DFT results

Formula	Symmetry	Functional	Result	experiment
Cs3F3O3Te	R3, rhombohedral	r2SCAN shifted to the HSE06 gap	ordinary-ray index of refraction at a wavelength of 589 nm 1.64; RI at 589 nm (along c) 1.63	-
Ba2Pa(SH)S4	Cmc21	r2SCAN+rVV10 shifted to the HSE06 gap	n_a(589 nm) 2.57; refractive index n along [010] at λ = 589 nm 2.63; RI at 589 nm (along c) 2.37	-
C8H15Cl3HgN2	Cc, monoclinic	r2SCAN+rVV10 shifted to the HSE06 gap	refractive index at 589 nm at 26° to the c axis 1.68; refractive index at 589 nm for light polarized at 11° to a 1.76; refractive index n along [010] at λ = 589 nm 1.78	-
C12H8Cl2N2O2Os	Pc	r2SCAN+rVV10 shifted to the HSE06 gap	refractive index at 589 nm at 3° to the c axis 1.83; 589 nm index of refraction with vibration direction approximately normal to (100) 2.04; refractive index n along [010] at λ = 589 nm 2.07	-
K2FeF5·H2O	C2/c, monoclinic	r2SCAN+U shifted to the HSE06 gap	refractive index at 589 nm for light polarized at 41° to a 1.45; refractive index n along [010] at λ = 589 nm 1.45; refractive index at 589 nm at 33° to the c axis 1.48	-
As2CdO6	P-31m, trigonal	r2SCAN shifted to the HSE06 gap	ordinary-ray index of refraction at a wavelength of 589 nm 1.94; RI at 589 nm (along c) 1.89	-
AcBi2Na3Se6	C2/m, monoclinic	r2SCAN+rVV10 shifted to the HSE06 gap	RI (λ = 589 nm, ⊥ ab plane) 3.03; refractive index n along [010] at λ = 589 nm 3.26; n_a(589 nm) 3.27	-
monoclinic AlNbO4	-	r2SCAN shifted to the HSE06 gap	refractive index n along [010] at λ = 589 nm 1.94; 589 nm index of refraction with vibration direction approximately normal to (100) 2.03; refractive index at 589 nm at 6° to the c axis 2.05	-
C15H12Cl2O2	P-1, triclinic	r2SCAN+rVV10 shifted to the HSE06 gap	refractive index n at 56° from [010] (λ = 589 nm) 1.56; refractive index at 589 nm for light polarized at 27° to a 1.89; refractive index at 589 nm at 42° to the c axis 1.97	-
Ba2Cr3O7Y	Pmmm, orthorhombic	r2SCAN+U shifted to the HSE06 gap	n_a(589 nm) 2.51; refractive index n along [010] at λ = 589 nm 2.42; RI at 589 nm (along c) 3.39	-
Ag2BaNa2Sb2	R-3m, rhombohedral	r2SCAN+rVV10 shifted to the HSE06 gap	ordinary-ray index of refraction at a wavelength of 589 nm 4.52; RI at 589 nm (along c) 3.44	-
GdCrPoO6	P-31c	r2SCAN shifted to the HSE06 gap	ordinary-ray index of refraction at a wavelength of 589 nm 3.70; RI at 589 nm (along c) 2.23	-
Ir2NbSb2Y	Pmn21, orthorhombic	r2SCAN shifted to the HSE06 gap	n_a(589 nm) 5.02; refractive index n along [010] at λ = 589 nm 5.07; RI at 589 nm (along c) 5.13	-
Dy2S3	Pnma, orthorhombic	r2SCAN shifted to the HSE06 gap	n_a(589 nm) 2.87; refractive index n along [010] at λ = 589 nm 2.85; RI at 589 nm (along c) 2.90	-
At2Zn	P42/nmc, tetragonal	r2SCAN+rVV10 shifted to the HSE06 gap	ordinary-ray index of refraction at a wavelength of 589 nm 2.53; RI at 589 nm (along c) 2.51	-
AtBr2In	C2/m, monoclinic	r2SCAN+rVV10 shifted to the HSE06 gap	refractive index at 589 nm for light polarized at 36° to a 2.21; refractive index n along [010] at λ = 589 nm 2.39; refractive index at 589 nm at 50° to the c axis 2.48	-
LiNPPa	P4/nmm, tetragonal	r2SCAN shifted to the HSE06 gap + SOC	ordinary-ray index of refraction at a wavelength of 589 nm 4.35; RI at 589 nm (along c) 4.47	-
CaCl6KNi	C2, monoclinic	r2SCAN+U+rVV10 shifted to the HSE06 gap	refractive index at 589 nm for light polarized at 15° to a 1.58; refractive index n along [010] at λ = 589 nm 1.59; refractive index at 589 nm at 12° to the c axis 1.76	-
LaO12Sr3Ta3	R3m, rhombohedral	r2SCAN shifted to the HSE06 gap	ordinary-ray index of refraction at a wavelength of 589 nm 2.14; RI at 589 nm (along c) 2.08	-
Ag2Cl5In	Cm, monoclinic	r2SCAN+rVV10 shifted to the HSE06 gap	refractive index at 589 nm at 27° to the c axis 1.84; refractive index n along [010] at λ = 589 nm 1.93; refractive index at 589 nm for light polarized at 10° to a 1.95	-
C10H12AgN7O3	P-1	r2SCAN+rVV10 shifted to the HSE06 gap	refractive index at 589 nm for light polarized at 56° to a 1.71; refractive index at 589 nm for light polarized at 47° to a 1.84; refractive index n at 30° from [010] (λ = 589 nm) 1.86	-
B2O4Zn	C2/c, monoclinic	r2SCAN shifted to the HSE06 gap	589 nm index of refraction with vibration direction nearly normal to (001) 1.74; refractive index at 589 nm for light polarized at 3° to a 1.77; refractive index n along [010] at λ = 589 nm 1.77	B2O4Zn (phase not stated): refractive index = 1.643 (at 589 nm, least principal value)
Al2Br8CsCu	P-3, trigonal	r2SCAN+rVV10 shifted to the HSE06 gap	ordinary-ray index of refraction at a wavelength of 589 nm 1.85; RI at 589 nm (along c) 1.84	-
BaClN3	P21/m, monoclinic	r2SCAN shifted to the HSE06 gap	refractive index n along [010] at λ = 589 nm 1.67; 589 nm index of refraction with vibration direction nearly normal to (001) 1.68; refractive index at 589 nm for light polarized at 5° to a 2.26	-